## free-standing (0001) film of 6 cation layers cut from layered hexagonal (P63/mmc) GaN, indices in the a, b, c = 3.3, 3.3, 4.7 Å setting, adsorbate-free
LDA on r2SCAN+rVV10 geometries results
remark: not checked against measurements
surface energy (mean of both faces): 0.5 J/m²
energy relative to the bulk wurtzite (P63mc) phase: 591.1 meV per cation
energy of the crystal that it was cut from relative to the bulk wurtzite (P63mc) phase: 486.9 meV per cation
magnitude of the difference between its faces' vacuum levels: 0.01 eV